When C4H10BaN8O6 (P-1) is calculated with r2SCAN+rVV10, the elastic constant (C11) is 32.0 GPa, the elastic constant (C12) is 25.5 GPa, the elastic constant (C13) is 19.1 GPa, the elastic constant (C22) is 46.5 GPa, the elastic constant (C23) is 14.5 GPa and the elastic constant (C33) is 67.9 GPa.

We ran r2SCAN+U on Ba3MgMo2O9 (C2) and found that its elastic constant (C44) is 76.2 GPa, its elastic constant (C55) is 73.2 GPa, its elastic constant (C66) is 80.8 GPa, its elastic constant (C15) is 11.6 GPa, its elastic constant (C25) is -8.3 GPa and its elastic constant (C35) is 4.0 GPa.

When BiInTeS2 (P2_1/m) is calculated with r2SCAN+rVV10, the elastic constant (C46) is -2.4 GPa.

We ran DFT-r2SCAN on Zr5TiCo6 (C2/m) and found that its elastic constant (C46) is 1.2 GPa.

We ran DFT-r2SCAN on Y2FePdC (P4/mmm) and found that its elastic constant (C11) is 206 GPa, its elastic constant (C12) is 57.6 GPa, its elastic constant (C13) is 39.6 GPa, its elastic constant (C33) is 284 GPa, its elastic constant (C44) is 33.6 GPa and its elastic constant (C66) is 45.2 GPa.

When Fe7Co (P2/m) is calculated with DFT-r2SCAN, the elastic constant (C44) is 90.4 GPa, the elastic constant (C55) is 66.0 GPa, the elastic constant (C66) is 60.6 GPa, the elastic constant (C15) is 3.2 GPa, the elastic constant (C25) is -27.6 GPa and the elastic constant (C35) is 23.2 GPa.

We ran DFT-r2SCAN on MnAu5 (Cmmm) and found that its elastic constant (C44) is 35.9 GPa, its elastic constant (C55) is 32.2 GPa and its elastic constant (C66) is 25.1 GPa.

When Ca4Mg3Al (P4/mmm) is calculated with DFT-r2SCAN, the elastic constant (C11) is 41.6 GPa, the elastic constant (C12) is 22.1 GPa, the elastic constant (C13) is 24.9 GPa, the elastic constant (C33) is 36.8 GPa, the elastic constant (C44) is 34.0 GPa and the elastic constant (C66) is 29.3 GPa.

We ran DFT-r2SCAN on Tb3ReO7 (Amm2) and found that its elastic constant (C11) is 286 GPa, its elastic constant (C12) is 128 GPa, its elastic constant (C13) is 78.5 GPa, its elastic constant (C22) is 314 GPa, its elastic constant (C23) is 109 GPa and its elastic constant (C33) is 161 GPa.

We ran DFT-r2SCAN on Zr6MoRh (I4/mmm) and found that its elastic constant (C11) is 175 GPa, its elastic constant (C12) is 105 GPa, its elastic constant (C13) is 81.0 GPa, its elastic constant (C33) is 157 GPa, its elastic constant (C44) is 37.6 GPa and its elastic constant (C66) is 75.3 GPa.

We ran DFT-r2SCAN on Sc2NSe (R-3m) and found that its elastic constant (C11) is 255 GPa, its elastic constant (C12) is 74.0 GPa, its elastic constant (C13) is 73.2 GPa, its elastic constant (C33) is 259 GPa, its elastic constant (C44) is 98.9 GPa and its elastic constant (C14) is 8.9 GPa.

We ran DFT-r2SCAN on Sc8NiZn2 (C2/m) and found that its elastic constant (C11) is 103 GPa, its elastic constant (C12) is 54.4 GPa, its elastic constant (C13) is 52.7 GPa, its elastic constant (C22) is 109 GPa, its elastic constant (C23) is 49.4 GPa and its elastic constant (C33) is 106 GPa.